DFT results

C13H17NO3 [P-1] was studied in r2SCAN+rVV10, where its volume equals 8.5 Å³/atom. MoInSn [Fddd] was studied in r2SCAN meta-GGA, where its plasma energy ħω_p equals 2.51 eV, its Fermi-surface rms average of vF equals 3.19 ×10⁵ m/s, its figure of merit ρ0λ equals 26.3 ×10⁻¹⁶ Ω m², its ωp,min equals 2.17 eV, its maximum plasma frequency equals 2.69 eV and its figure of merit ρλ along the optimal transport axis equals 22.8 ×10⁻¹⁶ Ω m². Within r2SCAN meta-GGA, CaBi2GaO6 [R3] is found to have a Nv at 300 K of 8.8e+20 cm⁻³, a spacing between the uppermost valence band and the next one of like spin of 0.34 eV and an energy separation between the spin-up and spin-down valence-band maxima of 0.27 eV. Within r2SCAN+SOC, C8H18Cd2Cl4N2O6 [P21/c] is found to have a valence-band spin splitting of 0.00 meV, a valence-band spin-splitting coefficient α of 0.00 eV Å, a spin splitting of the conduction band of 0.00 meV and a spin-splitting parameter α of the conduction band of 0.00 eV Å. ZrPt6Zn [P4/mmm] was studied in r2SCAN meta-GGA, where its average Zr Bader charge equals 1.96 e, its average Pt Bader charge equals -0.45 e and its average Zn Bader charge equals 0.77 e. HgGe2S4 [I4/m] was studied in r2SCAN+rVV10, where its 5d orbital population per Hg atom (occupied states) equals 10, its mean energy of the filled mercury 5d states measured from the valence band edge equals -4.49 eV, its 4s orbital population per Ge atom (occupied states) equals 1.2, its mean energy of the filled germanium 4s states measured from the valence band edge equals -10.16 eV, its 4p orbital population per Ge atom (occupied states) equals 2.1 and its 3p orbital population per S atom (occupied states) equals 4.5. SrPdAuAl2 [P4/nmm] was studied in r2SCAN meta-GGA, where its minimum Pd–Al interatomic distance equals 2.53 Å, its minimum Au–Al interatomic distance equals 2.62 Å and its minimum Sr–Au interatomic distance equals 3.39 Å. Within r2SCAN meta-GGA, LiSr2CuAs2 [P-6m2] is found to have an average Li Bader charge of 0.84 e, an average Sr Bader charge of 1.41 e, an average Cu Bader charge of -0.10 e and an average As Bader charge of -1.78 e. Within r2SCAN+rVV10, BrF3 [Cmc21] is found to have an electron effective mass for density of states calculations of 2.5 m0, an effective conduction band density of states (300 K) of 1e+20 cm⁻³, a spacing of the two lowest CBs of 0.12 eV, an effective mass (holes) of 1.9 m0, a mdh* of 1.9 m0 and a Nv at 300 K of 6.4e+19 cm⁻³. Ca6Au3Ge5 [Cm] was studied in r2SCAN meta-GGA, where its plasma energy ħω_p equals 2.49 eV, its Fermi-surface rms average of vF equals 4.00 ×10⁵ m/s, its figure of merit ρ0λ equals 34.8 ×10⁻¹⁶ Ω m², its ωp,min equals 1.02 eV, its maximum plasma frequency equals 3.81 eV and its figure of merit ρλ along the optimal transport axis equals 15.2 ×10⁻¹⁶ Ω m². CdThBr6 [R-3] was studied in r2SCAN+rVV10, where its average Cd Bader charge equals 1.12 e, its average Th Bader charge equals 2.47 e and its average Br Bader charge equals -0.60 e. CdInF5 [C2/c] was studied in r2SCAN meta-GGA, where its hole effective mass perpendicular to the bc plane equals 0.82 m0, its hole effective mass along [010] equals 5.6 m0 and its c-axis hole effective mass equals 14 m0. C10H14Cl3NO5 [P21] was studied in r2SCAN+rVV10, where its me* equals 8.70 m0. Within r2SCAN meta-GGA, YHfPt [Pnma] is found to have a product of resistivity and electron mean free path along the least favourable axis of 31.6 ×10⁻¹⁶ Ω m². Within r2SCAN meta-GGA, La5YAl6 [Immm] is found to have an intensity reflection coefficient at 450 nm of 65 %, an intensity reflection coefficient at 550 nm of 58 %, an intensity reflection coefficient at 633 nm of 61 % and an intensity reflection coefficient at 650 nm of 62 %. Within r2SCAN meta-GGA, HfCuGeAs [P4/nmm] is found to have a shear modulus of 74.8 GPa, an elastic modulus of 188 GPa, a ν of 0.26, a crystal density of 9.89 g/cm3, a bulk modulus of 129 GPa and an A^U of 0.19.